[DFT-LDA] manganese iron arsenide (MnFeAs) in F-43m, (110) facet, 9.6 Å film (remark: doubtful: it includes the strain energy of another functional's geometry): surface energy γ = 2.1 J/m^2
[r2SCAN+SOC] hafnium copper germanide (HfCuGe2) in P4/nmm, (100) facet, 9.4 Å film (remark: doubtful: it includes the strain energy of another functional's geometry): surface energy γ = 1.8 J/m^2
[r²SCAN] Ti3VC2P2 in P3m1, (11-20) surface, 6.2 Å film: surface energy γ = 2.4 J/m^2
[r²SCAN] BaBePH in P3m1, (11-20) facet, 17.9 Å film: surface energy γ = 0.6 J/m^2
[HSE] NaInSi2O6 pyroxene, (001) facet, 7.7 Å film: surface energy γ = 1.3 J/m^2
[HISS] Sc4Te4Se in C2/m, (110) facet, 15.1 Å film (remark: doubtful: it includes the strain energy of another functional's geometry): surface energy γ = 1.0 J/m^2
[PET-OMat-S (machine-learned potential)] strontium lanthanum zinc silicide (SrLaZn2Si2) in P-3m1, (11-20) facet, 8.4 Å film: surface energy γ = 1.0 J/m^2
[WC] cadmium tin telluride (CdSn2Te3) in I4/mmm, (100) facet, 6.6 Å film (remark: doubtful: it includes the strain energy of another functional's geometry): surface energy γ = 0.5 J/m^2
[HISS] Pd-Cu-Zn-Al compound PdCuZnAl in P4mm, (110) facet, 12.9 Å film (remark: doubtful: it includes the strain energy of another functional's geometry): surface energy γ = 1.3 J/m^2
[HSE] manganese nickel germanide (MnNi4Ge) in C2/m, (100) facet, 15.0 Å film (remark: doubtful: it includes the strain energy of another functional's geometry): surface energy γ = 1.6 J/m^2
[MACE-MPA-0 (machine-learned potential)] lanthanum copper oxide (La2Cu2O5) in Pbam, (010) facet, 5.2 Å film: surface energy γ = 0.5 J/m^2
[r²SCAN] vanadium carbide (V3C) in Pnma, (010) facet, 13.1 Å film: surface energy γ = 3.2 J/m^2
[LAK] In3PAs2 in Imm2, (100) surface, 8.5 Å film (remark: doubtful: it includes the strain energy of another functional's geometry): surface energy γ = 0.6 J/m^2
[rev-vdW-DF2] strontium copper selenide (SrCu2Se2) in P-3m1, (11-20) facet, 6.2 Å film (remark: doubtful: it includes the strain energy of another functional's geometry): surface energy γ = 0.5 J/m^2
[GGA-PBEsol] scandium manganese gallium carbide (Sc2Mn2Ga2C) in C2/m, (010) facet, 6.6 Å film: surface energy γ = 2.1 J/m^2
[MACE-MPA-0 (machine-learned potential)] Cu-Zn compound Cu7Zn2 in P-62m, (10-10) facet, 12.0 Å film: surface energy γ = 1.1 J/m^2